ZrNbCN (space group P4mm) by r²SCAN => electronic density of states near the Fermi level (within about 0.4 eV) 0.367 states/eV per atom